Calculated properties

DFT (r2SCAN) predicts that Na2WS4 (I-42m) has a magnetization M of 0.00 μB per atom.

r²SCAN+rVV10 predicts that Hg2TiTe4 (I-4) has a calculated band-gap energy of 0.31 eV.